When the reaction AlEt3 → AlEt2* + Et* (AlEt3 = triethylaluminium) on pristine W(110) (lateral cell area 1.13 nm², under 10 Pa of gas) is calculated with transition-state theory on r2SCAN+rVV10 (remark: this method missed its lab check on sticking probabilities; a lower path may exist; a lower, reacted state exists; the saddle may be that of another motion), the log10 of the net rate per site in s⁻¹, ignoring competing reactions (150 °C) is 4.4, the log10 of the net rate per site in s⁻¹, ignoring competing reactions (250 °C) is 4.3, the log10 of the net rate per site in s⁻¹, ignoring competing reactions (350 °C) is 4.3 and the log10 of the net rate per site in s⁻¹, ignoring competing reactions (450 °C) is 4.2.